When monoclinic C₁₀H₄Br₄N₂ (space group Cc) (external pressure of 4 GPa) is calculated with HISS, the computed E_gap is 4.20 eV.
We ran HSE on monoclinic La₃Ru₂Pb₃ (space group C2/m) and found that its computed E_gap is 0.00 eV.
When ZnAlInS2Te2 (space group C2) is calculated with HSE06@PBE, the computed E_gap is 1.72 eV.
When PtAl3 (space group P63/mmc) is calculated with SCAN, the computed E_gap is 0.00 eV.
We ran HSE on rhombohedral RbAuF₆ (space group R3̄) and found that its computed E_gap is 4.56 eV.
We ran evGW@r2SCAN on hexagonal calcium phosphide (space group P6₃/mmc) and found that its computed E_gap is 3.09 eV.
We ran vdW-DF-cx on monoclinic TeAsI (space group Cm) (Pm chemical order, 50% hetero-pairs) and found that its computed E_gap is 1.08 eV.
When orthorhombic MgGa₂GeN₄ (space group Pmm2) is calculated with MGGAC, the computed E_gap is 1.76 eV.
When trigonal BaMgCu₂P₂ (space group P3̄m1) is calculated with HSE, the computed E_gap is 0.00 eV.
When tetragonal ordered Hf₀.₂Zr₀.₈Zn (space group P4/mmm) (uniaxial [100] strain of -0.8%) is calculated with HSE, the computed E_gap is 0.00 eV.
When tetragonal LiO₂F (space group P4₂/ncm) is calculated with LDA, the computed E_gap is 0.99 eV.
We ran GGA-PBEsol on monoclinic BiAlB₂O₆ (space group C2) (+1.12% [100]/[010] shear strain) and found that its computed E_gap is 4.10 eV.
We ran HSE06+D3 on TiPt2S3Se3 (space group P3m1) and found that its computed E_gap is 0.76 eV.
We ran PBEsol+DMFT on trigonal TiCrMo₂C₂N₂ (space group P3̄m1) and found that its computed E_gap is 0.00 eV.
We ran r²SCAN on orthorhombic Nb₃Ta₂W₃ (space group Immm) and found that its computed E_gap is 0.00 eV.
When triclinic C₁₄H₁₂N₂S₄ (space group P1̄) (external pressure of 2 GPa) is calculated with M06, the computed E_gap is 2.30 eV.
When orthorhombic Cr₂AgN (space group Pmmn) is calculated with GGA-PBEsol (remark: not the ground state), the computed E_gap is 0.00 eV.
When triclinic tantalum pentaiodide (space group P1̄) (external pressure of 6 GPa) is calculated with LDA, the computed E_gap is 0.41 eV.
When rhombohedral Ca₆MoWO₁₂ (space group R3̄) (uniaxial [112̄0] strain of +1%) is calculated with r²SCAN, the computed E_gap is 3.11 eV.
We ran HSE on orthorhombic Au₆InSb (space group Pmm2) (uniaxial [100] strain of -1.5%) and found that its computed E_gap is 0.00 eV.
When rhombohedral Y₄PdAu₂Zn (space group R3̄m) (uniaxial [112̄0] strain of -1%) is calculated with HSE, the computed E_gap is 0.00 eV.
We ran HSE on Fe2CoMn3 (space group P2/m) (at 12 GPa) and found that its computed E_gap is 0.00 eV.
We ran HSE on BaAuSn (space group Pmmm) and found that its computed E_gap is 0.00 eV.
We ran HSE12s on C6H14Te5 (space group C2) (at 3 GPa) and found that its computed E_gap is 2.76 eV.
When TaTiCo3Cu (space group R3m) (+1.6% uniaxial strain along [0001]) is calculated with HSE, the computed E_gap is 0.00 eV.
We ran LDA on orthorhombic CaAg₅AlGa (space group Cmcm) and found that its computed E_gap is 0.00 eV.
We ran HSE12 on In4Ge4Te3S (space group Pm) and found that its computed E_gap is 0.66 eV.
When cubic Cs₂LiRhF₆ (space group Fm3̄m) is calculated with r2SCANh, the computed E_gap is 3.69 eV.
We ran OFR2 on FePd6Co (space group P4/mmm) and found that its computed E_gap is 0.00 eV.
We ran GGA-PBEsol on Ti8AgAuGa6 (space group I4/mmm) and found that its computed E_gap is 0.00 eV.
When orthorhombic Cs₂Ca₂H₂Cl₃F (space group Cmme) is calculated with HSE, the computed E_gap is 4.82 eV.
When monoclinic ordered W₀.₂₅Mo₀.₇₅ (space group P2/m) (+1.5% strain along [001], no Poisson relaxation) is calculated with BLYP, the computed E_gap is 0.00 eV.